First-principles data

Crystal & Space group & experiment & Method & Theoretical energy gap [eV] \\
\hline
Pd$_{2}$PtS & Cmcm, No. 63 & - & DFT (r2SCAN) & 0.00 \\
Li$_{4}$Cu$_{2}$AsP & Pmn2$_{1}$, No. 31 & - & DFT (r2SCAN) & 0.56 \\
Ni$_{4}$Ga$_{3}$Al & Im$\bar{3}$m, No. 229 & - & DFT (r2SCAN) & 0.00 \\
NaGe10MoTe8Se4 & P3m1 & - & HSEsol & 0.47 \\
Ra$_{2}$P$_{2}$S$_{6}$ & P$\bar{1}$, No. 2 & - & hybrid DFT (HSE06) & 3.75 \\
LiLaO$_{2}$ & P2$_{1}$/c, No. 14 & - & hybrid DFT (HSE06) & 5.19 \\
Hf$_{3}$N$_{4}$ & R$\bar{3}$m, No. 166 & Hf3N4 (cubic Th3P4 type, I-43d): band gap = 1.8 eV (nearly direct; spectroscopy combined with theory, soft X-ray spectroscopy) & hybrid DFT (HSE06) & 2.42 \\
wurtzite-derived BeSiN$_{2}$ & - & - & evGW0 & 7.58 \\
BaLaAsO & P2$_{1}$/c, No. 14 & - & HSE06+D3 & 1.74 \\
CoGa(BO$_{3}$)$_{2}$ & R$\bar{3}$, No. 148 & - & hybrid DFT (HSE06) & 4.27 \\
Ca6HfO8 & Fmmm & - & hybrid DFT (HSE06) & 5.39 \\
Y$_{10}$Th$_{5}$H$_{4}$O$_{20}$F$_{6}$ & C2/m, No. 12 & - & hybrid DFT (HSE06) & 5.28 \\
Cs4MgO3 & P-1 & - & hybrid DFT (HSE06) & 2.63 \\
ScAuGe & F$\bar{4}$3m, No. 216 & - & hybrid DFT (HSE06) & 0.50 \\
Gd$_{3}$Si$_{2}$O$_{8}$Br & Ima2, No. 46 & - & hybrid DFT (HSE06) & 5.66 \\
CsMgTeBr & P2$_{1}$/c, No. 14 & - & DFT (r2SCAN) & 3.17 \\